Within r2SCAN meta-GGA, the N_Si defect in cubic BaSi₂ (1 in every 32 substituted) is found to have a length of lattice vector a of 6.702 angstrom, an average distance from the dopant site to its 3 nearest neighbors of 2.001 angstrom and a relative change in mean atomic volume of -1.569 %.
Within r2SCAN meta-GGA, the Mn_Pt× defect in cubic MnCoPtZn (No. 216) (32 atoms per supercell, pure elements as reference) is found to have an E_f of 1.8 eV.